Calculated properties

PET-OMat-S (machine-learned potential) gives Ni6SnSb (P-6m2) a formation energy of -0.16 eV per atom. PET-OMAD-S+D3(BJ) (machine-learned potential) predicts that ordered CuIn0.5Ga0.5Se2 (I-4) has a formation energy of -0.36 eV per atom. r²SCAN gives SnSi2P3 (P1) (remark: doubtful: it includes the strain energy of another functional's geometry) a formation energy of -0.08 eV per atom. HSE06 gives Ga5BN6 (P3m1) (remark: doubtful: it includes the strain energy of another functional's geometry) a formation energy of -0.46 eV per atom.